Calculated properties

crystal	space group	system	functional	result
hexagonal GaHf5Sb3	P63/mcm	-	r²SCAN	average self-force constant of Hf 158 N/m; average self-force constant of Ga 167 N/m; average self-force constant of Sb 159 N/m
triclinic ScPS4	P-1	hole transport	HSE06 + spin-orbit coupling	thermoelectric power (TEP) at 300 K with doping of 1e+18 per cubic centimetre 597 μV/K; thermoelectric power (TEP) at 300 K with doping of 1e+19 per cubic centimetre 400 μV/K; thermoelectric power (TEP) at 300 K with doping of 1e+20 per cubic centimetre 210 μV/K; thermoelectric power (TEP) at 300 K with doping of 1e+21 per cubic centimetre 76 μV/K